Computed values

Crystal & Symmetry & Case & Functional & Remark & Substitution energy [eV] \\
\hline
Co$_{4}$N & Pm$\bar{3}$m & Cl dopant on a N site, 1 in 8 & DFT (r2SCAN) & doubtful: it includes the strain energy of another functional's geometry & 2.3 \\